At the DFT (r2SCAN) level, KYP2S6 (space group P-1) shows an elastic stiffness C24 of -6.6 GPa, an elastic stiffness C25 of 3.2 GPa, an elastic stiffness C26 of -4.4 GPa, an elastic stiffness C34 of -5.4 GPa, an elastic stiffness C35 of -7.1 GPa and an elastic stiffness C36 of 1.5 GPa.

At the DFT (r2SCAN) level, monoclinic Ni5Ge3 (space group No. 15) shows an elastic stiffness C11 of 274 GPa, an elastic stiffness C12 of 121 GPa, an elastic stiffness C13 of 127 GPa, an elastic stiffness C22 of 300 GPa, an elastic stiffness C23 of 127 GPa and an elastic stiffness C33 of 273 GPa.

According to DFT (r2SCAN), monoclinic Ba8Sn2Sb (space group No. 12) has an elastic stiffness C11 of 22.3 GPa, an elastic stiffness C12 of 13.0 GPa, an elastic stiffness C13 of 9.3 GPa, an elastic stiffness C22 of 35.2 GPa, an elastic stiffness C23 of 13.9 GPa and an elastic stiffness C33 of 25.6 GPa.

At the r2SCAN+rVV10 level, K2TiP2 (space group Ibam) shows an elastic stiffness C44 of 3.9 GPa, an elastic stiffness C55 of 12.5 GPa and an elastic stiffness C66 of 8.3 GPa.

At the DFT (r2SCAN) level, tetragonal Fe6Co (space group No. 139) shows an elastic stiffness C11 of 250 GPa, an elastic stiffness C12 of 159 GPa, an elastic stiffness C13 of 151 GPa, an elastic stiffness C33 of 230 GPa, an elastic stiffness C44 of 112 GPa and an elastic stiffness C66 of 113 GPa.

According to DFT (r2SCAN), LaTiNbGe2 (space group I-4m2) has an elastic stiffness C11 of 141 GPa, an elastic stiffness C12 of 99.9 GPa, an elastic stiffness C13 of 67.5 GPa, an elastic stiffness C33 of 190 GPa, an elastic stiffness C44 of 80.9 GPa and an elastic stiffness C66 of 65.8 GPa.

According to DFT (r2SCAN), Mg4Ag3 (space group R-3) has an elastic stiffness C15 of 17.1 GPa.

At the DFT (r2SCAN) level, Mg2NbPd9 (space group P4/mmm) shows an elastic stiffness C11 of 209 GPa, an elastic stiffness C12 of 146 GPa, an elastic stiffness C13 of 131 GPa, an elastic stiffness C33 of 199 GPa, an elastic stiffness C44 of 87.6 GPa and an elastic stiffness C66 of 92.1 GPa.

At the DFT (r2SCAN) level, YAuOSe (space group Cmme) shows an elastic stiffness C11 of 180 GPa, an elastic stiffness C12 of 47.2 GPa, an elastic stiffness C13 of 68.6 GPa, an elastic stiffness C22 of 183 GPa, an elastic stiffness C23 of 48.3 GPa and an elastic stiffness C33 of 128 GPa.

At the r2SCAN+rVV10 level, monoclinic Ba2ZnSi2S7 (space group No. 15) shows an elastic stiffness C46 of -2.8 GPa.

According to DFT (r2SCAN), triclinic SrHf15O31 (space group No. 1) has an elastic stiffness C45 of 13.3 GPa, an elastic stiffness C46 of 1.6 GPa and an elastic stiffness C56 of 9.6 GPa.

According to DFT (r2SCAN), orthorhombic Ca4Ni3Ga (space group No. 25) has an elastic stiffness C44 of 30.3 GPa, an elastic stiffness C55 of 19.7 GPa and an elastic stiffness C66 of 22.1 GPa.

At the DFT (r2SCAN) level, hexagonal Zr4AlC3 (space group No. 194) shows an elastic stiffness C11 of 354 GPa, an elastic stiffness C12 of 81.7 GPa, an elastic stiffness C13 of 78.5 GPa, an elastic stiffness C33 of 291 GPa and an elastic stiffness C44 of 117 GPa.

According to DFT (r2SCAN), orthorhombic Sr12Zn5In (space group No. 71) has an elastic stiffness C44 of 11.3 GPa, an elastic stiffness C55 of 12.0 GPa and an elastic stiffness C66 of 12.9 GPa.

At the DFT (r2SCAN) level, tetragonal ZrTiAg (space group No. 107) shows an elastic stiffness C11 of 177 GPa, an elastic stiffness C12 of 61.9 GPa, an elastic stiffness C13 of 98.5 GPa, an elastic stiffness C33 of 147 GPa, an elastic stiffness C44 of 68.3 GPa and an elastic stiffness C66 of 35.6 GPa.

According to r2SCAN+U, orthorhombic Fe2WO6 (space group No. 58) has an elastic stiffness C11 of 141 GPa, an elastic stiffness C12 of 72.0 GPa, an elastic stiffness C13 of 116 GPa, an elastic stiffness C22 of 301 GPa, an elastic stiffness C23 of 119 GPa and an elastic stiffness C33 of 312 GPa.

At the DFT (r2SCAN) level, tetragonal Sc5Cu4Zn (space group No. 123) shows an elastic stiffness C11 of 138 GPa, an elastic stiffness C12 of 69.2 GPa, an elastic stiffness C13 of 71.7 GPa, an elastic stiffness C33 of 135 GPa, an elastic stiffness C44 of 57.0 GPa and an elastic stiffness C66 of 56.4 GPa.

According to DFT (r2SCAN), orthorhombic MnTh2N3 (space group No. 71) has an elastic stiffness C11 of 314 GPa, an elastic stiffness C12 of 110 GPa, an elastic stiffness C13 of 125 GPa, an elastic stiffness C22 of 403 GPa, an elastic stiffness C23 of 132 GPa and an elastic stiffness C33 of 383 GPa.

At the DFT (r2SCAN) level, monoclinic KLiSi2O5 (space group No. 4) shows an elastic stiffness C11 of 93.2 GPa, an elastic stiffness C12 of 30.4 GPa, an elastic stiffness C13 of 13.0 GPa, an elastic stiffness C22 of 121 GPa, an elastic stiffness C23 of 19.7 GPa and an elastic stiffness C33 of 81.3 GPa.

At the DFT (r2SCAN) level, rhombohedral Sr3Pt8Ga (space group No. 160) shows an elastic stiffness C11 of 174 GPa, an elastic stiffness C12 of 108 GPa, an elastic stiffness C13 of 75.2 GPa, an elastic stiffness C33 of 206 GPa, an elastic stiffness C44 of 34.3 GPa and an elastic stiffness C14 of 12.3 GPa.

At the r2SCAN+rVV10 level, C22H14N2 (space group P-1) shows an elastic stiffness C45 of 3.9 GPa, an elastic stiffness C46 of 0.1 GPa and an elastic stiffness C56 of 3.8 GPa.

According to DFT (r2SCAN), orthorhombic ScRuIrGa (space group No. 47) has an elastic stiffness C11 of 295 GPa, an elastic stiffness C12 of 130 GPa, an elastic stiffness C13 of 159 GPa, an elastic stiffness C22 of 304 GPa, an elastic stiffness C23 of 151 GPa and an elastic stiffness C33 of 305 GPa.

According to DFT (r2SCAN), DyRuGa3 (space group Pm-3m) has an elastic stiffness C11 of 185 GPa, an elastic stiffness C12 of 92.1 GPa and an elastic stiffness C44 of 84.5 GPa.

At the DFT (r2SCAN) level, CuMoO3F2 (space group P21/m) shows an elastic stiffness C44 of 80.4 GPa, an elastic stiffness C55 of 42.6 GPa, an elastic stiffness C66 of 40.5 GPa, an elastic stiffness C15 of -13.0 GPa, an elastic stiffness C25 of -1.8 GPa and an elastic stiffness C35 of -36.5 GPa.